| compound | space group | method | result |
|---|---|---|---|
| Ga1 Ir3 Sc2 | P-3m1 | r²SCAN | bulk elastic modulus 200 GPa |
| TiRhIrGa | F-43m | r²SCAN | Ti 3d orbital occupancy per atom 2.7; centroid of the occupied Ti 3d PDOS (EF = 0) -3.39 eV; Rh 4d orbital occupancy per atom 8.3; centroid of the occupied Rh 4d PDOS (EF = 0) -3.55 eV; Ir 5d orbital occupancy per atom 8.0; centroid of the occupied Ir 5d PDOS (EF = 0) -3.82 eV |
| FeNi2Ir3 | C2/m | r²SCAN | dNN(Ni–Ir) 2.58 Å; dNN(Fe–Ir) 2.59 Å |
| C38H20N4O2 | P-1 | r2SCAN+rVV10 shifted to the HSE06 gap | photon energy at which the direct absorption coefficient reaches 10 μm⁻¹ 1.39 eV; limiting efficiency of a 0.5-micrometre-thick solar cell based on the direct absorption spectrum 22.1 % |
| Sc5RuPt4 | P4/mmm | r²SCAN | Sc 3d projected DOS at the Fermi level (states/eV per Sc atom) 0.40; Ru 4d projected DOS at the Fermi level (states/eV per Ru atom) 0.21; Pt 5d projected DOS at the Fermi level (states/eV per Pt atom) 0.24 |
| Ce1 Cs1 Te3 Zn1 | Cmcm | r2SCAN+rVV10 | E_hull 0.0 meV atom⁻¹; cohesive energy of the solid 3.70 eV/atom; crystallographic density Dx 5.31 g cm⁻³; formation energy with SOC -1.301 eV/atom |
| La7 Rh3 | P6_3mc | r²SCAN | CIE 1976 lightness 81; a* (CIELAB colour) 0.00; CIE b* 6; CIELAB chroma 6 |
| As1 Sb2 Se3 Y6 | C2/m | r2SCAN+rVV10 | CIE 1976 lightness 57; a* (CIELAB colour) -3; CIE b* -8; CIELAB chroma 9 |